4H-SiC (P63mc), S on C's site next to interstitial F, 4H polytype, charge 0, spin 1/2, on the hexagonal site of C, about Cs symmetry, nucleus: Si with 4 C at 1.87 to 1.89 Å, 3.12 Å from the atom with the most spin, mean of 2 alike by DD-PBE0 on HSE06 geometries (remark: probably depends on the cell's size; a mean over unlike nuclei or directions; rough, as it's sensitive to the k-mesh; the isotropic part lacks core polarization) -> isotropic ²⁹Si hyperfine coupling a -22.5 MHz, axial ²⁹Si hyperfine coupling b (A∥ = a + 2b) -1.40 MHz
c-silicon, S_Si center, charge +1, spin 1/2, about Td symmetry, nucleus: Si with 4 Si at 2.34 to 2.37 Å, 2.34 Å from the atom with the most spin, mean of 12 alike by DD-PBE0 on HSE06 geometries (remark: the isotropic part lacks core polarization) -> isotropic ²⁹Si hyperfine coupling a 4.82 MHz, axial ²⁹Si hyperfine coupling b (A∥ = a + 2b) 0.13 MHz